{"formula": "Au2PbP2", "sg": "Cmcm, orthorhombic", "xc": "LDA", "ΔE_f [eV/atom]": -0.2}
{"formula": "Y2TeO6", "sg": "R-3, rhombohedral", "xc": "PBEsol", "theoretical band-gap energy [eV]": 3.1}
{"formula": "AuGaAl", "case": "(110)-oriented slab, about 11 Å thick, with In for the outermost Al", "xc": "WC", "DOS near E_F (about ±0.2 eV) [states/eV per atom]": 0.329}
{"formula": "Pt2SiGe", "sg": "Pmc2_1, orthorhombic", "xc": "rev-vdW-DF2", "remark": "doubtful: it includes the strain energy of another functional's geometry", "ΔE_f [eV/atom]": -0.5}
{"formula": "CoAgAl2", "sg": "P4/mmm", "xc": "r2SCAN", "volume [Å³ per atom]": 14}
{"formula": "SnGe3", "sg": "P1, triclinic", "case": "neutral germanium-on-tin antisite (Ge_Sn) (next to 3 Ge and 1 Sn), 24-atom cell", "xc": "LAK", "theoretical ε(lowest unoccupied) − ε(highest occupied) [eV]": 0.000}
{"formula": "Ga2AlP2As", "sg": "Imm2, orthorhombic", "xc": "PBEsol", "remark": "doubtful", "effective mass of electrons [mₑ]": 0.36}
{"formula": "Bi2Sb2SSe5", "sg": "Pm, monoclinic", "xc": "PBE+D3(BJ)", "density [g cm⁻³]": 6.741, "⟨d_NN⟩ [Å]": 2.811, "unit cell dimension a [Å]": 7.045, "b [Å]": 4.054, "unit-cell parameter c [Å]": 9.682, "lattice angle β of the conventional cell [degrees]": 104.2}
{"formula": "Pb2HfZrO6", "sg": "Imm2, orthorhombic", "xc": "r2SCAN", "avg. distance from Hf to its 6 NNs [Å]": 2.080}
{"formula": "Sb2SSeTe", "sg": "P2_1/m, monoclinic", "case": "2D sheet, 1 layer", "xc": "PBE+D3", "effective mass of electrons [mₑ]": 0.14}
{"formula": "rock-salt HfC", "sg": "Fm-3m", "case": "(110) surface, 13.0 Å film", "xc": "LDA", "remark": "doubtful: it includes the strain energy of another functional's geometry", "surface energy per unit area [J/m²]": 4.1, "observed": "HfC (phase not stated): mean surface energy = 1.825 J/m² (1773 K, multiphase equilibrium)"}
{"formula": "InAlB2Sb4", "sg": "Cm, monoclinic", "xc": "PET-OMat-S (machine-learned potential)", "volume [Å³ per atom]": 25}
{"formula": "GaAl3PAs3", "sg": "Cm", "case": "(010) surface, 8.0 Å film", "xc": "WC", "EA [eV]": 4.3}
{"formula": "Y2Sc2InGaN6", "sg": "C2, monoclinic", "xc": "PBEsol", "effective mass of electrons [mₑ]": 0.40}
{"formula": "HfSnO4", "sg": "Cmmm, orthorhombic", "case": "bismuth on the tin site (Bi_Sn), under +1.6% of biaxial strain in the (100) plane ({110} on the underlying tetragonal axes), 1 in 4", "xc": "PBE", "substitutional energy [eV]": 2.3}
{"formula": "InGaSb2", "sg": "Pmn21", "case": "(100) surface, 6.6 Å film", "xc": "LDA", "ionization energy [eV]": 5.1}